Computed values

Calculations on a Ga atom (neighbours O at 1.84, 1.84, 1.85 and 1.90 Å; nearest metal Ga at 3.17 Å; 4.08 Å from the defect) at an O vacancy (charge +1; the missing O was bonded to 3 Ga; nearest metals Ga at 1.6 Å, Ga at 1.8 Å, Ga at 2.1 Å, Ga at 3.2 Å and Ga at 3.9 Å) in amorphous indium gallium oxide with an atomic In:Ga ratio of 1:5 with DFT-r2SCAN (remark: a learned potential made the glass; this form is never the stable one in HSE06) yield a s-orbital spin population in the atom's PAW sphere of 0.004 electrons, a l = 1 projected spin population in the atom's PAW augmentation sphere of 0.005 electrons and a d contribution to the atomic spin moment inside the PAW sphere of 0.001 electrons.
With r2SCAN+rVV10, we obtain for a B atom (in BClH2N; bonded to N and Cl, and to N of the surface) of the adsorbed product of the step N-BCl2* + NH3 → N-BCl(NH2)* + HCl (earlier: BCl3 binds at N-H and loses Cl as HCl) on β-Si3N4(0001) surface with 6.0 NH2 and 6.0 NH groups per nm² (coverage 0.67 per nm²) (remark: the product may have lower forms) a bond length d(B-N) of 1.40 Å, a bond length d(B-Cl) of 1.82 Å, a r(B_ads–N_surf) of 1.41 Å and a vertical position with respect to the top non-H surface atom prior to adsorption of 1.3 Å.
Calculations on an ordered monolayer of the alcohol C12H26O (R-OH → RO* + H*, R = dodecyl, H* on a surface anion) on bare monoclinic WO3(001) substrate (3.69 molecules per nm², 2 per cell) with BEEF-vdW on rev-vdW-DF2 geometries (remark: not checked against measurements; protons moved, so the layer isn't quite the equation's product) yield a SAM formation energy per molecule vs the unfunctionalized surface and gas-phase precursor (negative if exothermic) of -1.59 eV.
With B3LYP-D4/C-PCM, we obtain for Ge-S bond oxidation in an aqueous medium with Br2 as the oxidizing agent (GeS2 represented by a GeH2(OH)-SGeH3 cluster) (3 further explicit waters, etchant at 1 mol/L, multistep oxidation) (remark: this method missed its lab check; the vibrations don't confirm a saddle; B3LYP-D4 and ωB97M-V disagree, so the saddle may be misplaced) a free energy difference at 25 °C between the two points that fix the ωB97M-V barrier (upper minus lower) of -3.9 kJ/mol.
With DFT-r2SCAN, we obtain for an O atom (bonded to 1 In and 2 Ga; 2.65 Å from the defect) at an O vacancy holding two H (charge +2; as one H on metal and a hydroxyl; the missing O was bonded to 3 Ga; nearest metals Ga at 1.8 Å, Ga at 2.4 Å, Ga at 2.8 Å, Ga at 2.9 Å and Ga at 3.1 Å) in amorphous InGaZnO_x (In/Ga/Zn molar ratio 1/4/1) (remark: not checked against measurements; a learned potential made the glass; without the cell's charged background, about 0.2 eV higher per unit of positive charge; with the core hole its sign may differ) an initial-state oxygen 1s core-electron binding energy minus its mean value in the film without defects of -0.46 eV and an O 1s binding energy shift in the initial-state approximation, relative to the same atom without the defect of 0.33 eV.
Calculations on the gas-phase reaction Hf(CH3O)(MeCp)2(CH3) + HOSiH2OSiH2OH → Hf(OSiH2OSiH2OH)(CH3O)(MeCp)(CH3) + MeCpH (second reactant: a molecular model of a pair of neighbouring silanols; surface modeled: silica; MeCpH: 1-methylcyclopentadiene) with ωB97X-D3(BJ) yield a Δ‡S at 298 K and 1 bar (singlet PES, referenced to separated reactants) of -220.4 J/(mol K) and a zero-point energy correction to the activation enthalpy from separated reactants (singlet pathway) of -8.4 kJ/mol.
With DD-RSH-CAM, we obtain for Ru on Ta's site in B-Ta2O5 (space group C2/c) (remark: less sure for a partly filled d or f shell) an ε(2-/-) − Ev of 3.58 eV, an Ec − ε(2-/-) of 2.08 eV, an ε(3-/2-) − Ev of 4.54 eV and an Ec − ε(3-/2-) of 1.11 eV.
With a collision-limit estimate on r2SCAN-D4//PBE0-D3(BJ), we obtain for the gas-phase reaction ZrF(NMe2)3 → ZrF(NMe2)2 + NMe2 (remark: not checked against measurements) an upper limit of log10 k∞ (k∞ in s⁻¹) at 200 °C of -18.0, an upper limit of log10 k∞ (k∞ in s⁻¹) at 300 °C of -11.4 and an upper limit of log10 k∞ (k∞ in s⁻¹) at 400 °C of -6.8.